We ran DFT (r2SCAN) on Bi on Ge's site next to Si on Ge's site in diamond-cubic Ge (space group Fd-3m) (at the measured lattice, charge +1, C3v symmetry) and found that its Si–Ge separation averaged over 3 neighbours of the defect's silicon atom (64-site supercell, single-k-point sampling) is 2.389 angstrom and its total spin moment m_spin is 0 Bohr magnetons.